* InGeSiP in Cc, monoclinic: r2SCAN+rVV10 frequency of the lowest-lying optic mode at the zone centre 70 1/cm, highest zone-centre phonon wavenumber with the longitudinal-optical (LO) correction 458 1/cm, polar coupling factor 1/ε(∞) − 1/ε(0) 0.0091